Simulation summary

Formula & Space group & Case & Theory & Remark & Result \\
\hline
tetragonal RhPt2Zn & I4/mmm, #139 & (100) facet, 7.7 Å film & HSEsol & doubtful: it includes the strain energy of another functional's geometry & γ_surf 2.24 J/m² \\
cubic ZnInSn & F-43m, #216 & (110) facet, 9.3 Å film & GGA-PBEsol & - & vacuum work function 4.13 eV \\
tetragonal LaNi9In2 & P4/mbm, #127 & (100) facet, 8.2 Å film & r2SCAN+rVV10 & - & γ_surf 2.09 J/m² \\
tetragonal Al2AsBi & I-42d, #122 & (110) facet, 4.3 Å film & LDA & - & γ_surf 0.59 J/m² \\
Ir2MnTe6 & - & slab model of the (010) surface, about 8 Å thick (on the ordered crystal's own axes) & BEEF-vdW & - & average DOS within approximately ±0.2 eV of the Fermi level 0.548 states/eV per atom; electron spin polarization in an energy window around EF 3.18 %; maximum atom-resolved spin moment 3.273 Bohr magnetons \\
hexagonal V2Ru3Ir3 & P-6m2, #187 & Pt on the Ir site (Pt_Ir), 1 in 9 & GGA-PBEsol & - & average DOS within approximately ±0.4 eV of the Fermi level 1.018 states/eV per atom \\
La2Pd3ZnGe4 & C222 & In substituting for Ge (site 2 of 3), 1 in 12 & HSEsol & - & average DOS within approximately ±0.4 eV of the Fermi level 0.331 states/eV per atom \\
Cu4ZrSnS6 & Cm & - & PET-MAD-S 1.6 (machine-learned potential) & doubtful: the cell and its end members may not have kept one structure & Cu2SnS3–Cu2ZrS3 mixing energy (Imm2 endmembers as reference) 44.67 meV per atom \\
orthorhombic Ga2Al4AsSb5 & Pmm2, #25 & Ge on the Ga site (Ge_Ga), 1 in 8 & HSE & doubtful: it includes the strain energy of another functional's geometry & substitutional energy 1.54 eV \\
tetragonal Ta2MoMn & P4/mmm, #123 & - & N12 & - & average DOS within approximately ±0.4 eV of the Fermi level 0.656 states/eV per atom \\
trigonal VPt2S6 & P-3m1, #164 & - & PBEsol+DMFT & - & largest persistent d-electron local moment in the paramagnet 0.996 Bohr magnetons; largest unscreened (instantaneous) d-shell local moment 1.964 Bohr magnetons \\
monoclinic Ba2Cu2BiS5 & C2/m, #12 & (010) facet, 4.0 Å film & EV93 & - & average DOS within approximately ±0.2 eV of the Fermi level 0.529 states/eV per atom \\